With PBEsol, we obtain for Pd2GeSi (P21) a formation energy from the elements of -0.4 eV/atom.
Calculations on the (101) facet of tetragonal Ni2Pd (#139) (10.3 Å film) with LDA yield a density of states N(E) averaged over approximately EF ± 0.2 eV of 1.916 states/eV per atom, a spin polarization near EF of -78.98 % and a largest single-site spin moment (m_max) of 0.834 Bohr magnetons.
With PBEsol, we obtain for orthorhombic CdO2Pd (#53) a calculated energy gap of 0.8 eV.
Calculations on tetragonal CsCuN2Zr (#115) with WC yield a calculated energy gap of 0.5 eV.
With PET-OMAD-S (machine-learned potential), we obtain for orthorhombic GeSi4Sn (#20) an aggregate compressional wave velocity VP of 5.815 km s⁻¹, an aggregate shear-wave velocity VS of 3.280 km s⁻¹ and an elastic Debye temperature θD of 384.9 K.
With LDA, we obtain for a neutral vacancy on the vanadium sublattice (v_V) in hexagonal MoS4V (#187) (24-atom cell, from the pure elements) (remark: doubtful: it includes the strain energy of another functional's geometry) a formation energy E_f of 5.6 eV.
With r²SCAN+D3(BJ), we obtain for Bi substituting for Se (next to 1 Sn and 2 Ti) in TiSnSe4 (P2/m) (1 in 16) a density of states N(E) averaged over approximately EF ± 0.4 eV of 0.249 states/eV per atom.
With PBEsol, we obtain for monoclinic AlGaScSi2Ta (#5) a density of states N(E) averaged over approximately EF ± 0.4 eV of 0.642 states/eV per atom.
With SevenNet-0 (machine-learned potential), we obtain for W5Mo (Cmmm) an average volume per atom of 16 Å3/atom.
With PBE, we obtain for monoclinic AlAs3GaIn4Sb3 (#8) a density of states N(E) averaged over approximately EF ± 0.4 eV of 0.070 states/eV per atom and an excess enthalpy over a mechanical mixture of P1 In4Al2As3Sb3 and P1 In4Ga2As3Sb3 of 1.593 meV per atom.
With PBE+D3(BJ), we obtain for a nanosheet of rhombohedral GaInS2 (#160) (2 layers) (remark: doubtful) an ionization potential of 6.3 eV.
Calculations on a nanosheet of monoclinic Hf3S8Zr (#10) (2 layers) with HSE06@PBE yield a conduction band minimum below the vacuum level of 4.8 eV.
Calculations on a Sn-on-Sb substitution (Sn_Sb) in trigonal Al3As2Sb (#156) (1 in 4) with PBE (remark: doubtful: the moment doesn't fit the electron count, so bands are partly filled on this k-mesh) yield a cell spin magnetic moment of 0.555 Bohr magnetons and a largest single-site spin moment (m_max) of 0.077 Bohr magnetons.
With BLYP, we obtain for the (111) facet of L12 AlZr3 (10.1 Å film) a WF of 3.2 eV.
With r²SCAN+rVV10, we obtain for a Bi-on-Se substitution (Bi_Se) (next to 3 Ti) in trigonal HfSe4Ti (#164) (1 in 16) (remark: doubtful: the average over energy may be far from the value at the Fermi level itself, and can even change the other way) a density of states N(E) averaged over approximately EF ± 0.4 eV of 0.276 states/eV per atom.
Calculations on the (11-20) facet of trigonal Al2AsP (#156) (5.9 Å film) with HSE06 yield a calculated energy gap of 1.8 eV.
With r²SCAN+rVV10, we obtain for a neutral S antisite on the In site (S_In) in monoclinic InS (#12) (under +1% of biaxial strain in the (001) plane, 36-atom cell) a cell spin magnetic moment of 0.980 Bohr magnetons and a largest single-site spin moment (m_max) of 0.197 Bohr magnetons.
With LDA, we obtain for a thin (110)-oriented layer of O2W (about 10 Å thick, with Se for the outermost O) a density of states N(E) averaged over approximately EF ± 0.2 eV of 0.408 states/eV per atom.
Calculations on a Ge-on-Si substitution (Ge_Si) (next to 2 Si, 3 Ti and 4 Zr) in orthorhombic Si2TiZr (#31) (1 in 16) with r2SCAN yield a density of states N(E) averaged over approximately EF ± 0.4 eV of 0.339 states/eV per atom.
Calculations on a neutral vacancy on the Zn sublattice (V_Zn) (site 3 of 4) in 8H-SZn (48-atom cell) with revPBE+D3(BJ) (remark: doubtful: the moment doesn't fit the electron count, so bands are partly filled on this k-mesh) yield a calculated largest gap near EF of 2.027 eV and a calculated E_gap (HOMO-LUMO) of 0.000 eV. In experiments on undoped SZn (8H, P63mc), the band gap is 3.83 eV.
Calculations on the (101) facet of L10 FeNi (#123) (12.3 Å film) with PBE yield a magnetization M of 1.7 μB/atom.
Calculations on the (11-20) surface of AgCuCl2 (P3m1) (7.9 Å film) with PBE yield an average nearest-neighbor distance ⟨dNN⟩ of 2.342 Å, a vertical distance between the film's topmost and bottommost nuclei of 6.199 Å and a minimum distance between any two atoms of 2.235 Å.
Calculations on a nanosheet of monoclinic Hf2SSe2Te (#6) (2 layers) with r²SCAN+D3(BJ) yield an average nearest-neighbor distance ⟨dNN⟩ of 2.632 Å, a thickness d from the bottommost to the topmost atom of 9.773 Å and a mean interlayer spacing ⟨d⟩ of 6.413 Å.
With HSE06@PBE, we obtain for tetragonal OPb a calculated energy gap of 2.0 eV. As measured, it has a band gap of 1.96 eV (α, direct).